Calculated properties

Crystal, Case, Theory, Remark, "Reaction energy of filling the O vacancy (negative if favourable) (from ½N2, charge 0 when empty and -1 when filled, Fermi level at the conduction band minimum) [eV]", "Reaction energy of filling the O vacancy (negative if favourable) (from ½N2, charge +2 when empty and -1 when filled, Fermi level at the conduction band minimum) [eV]"
low-density amorphous InGaZnO4 (4.75 g/cm³) with one O atom replaced by N, "at an O site originally bonded to Ga at 1.82 Å, In at 2.15 Å, In at 2.16 Å", HSE06, "a learned potential made the glass; not checked against measurements, and a related check on crystals missed; one site in one model", 0.11, -0.43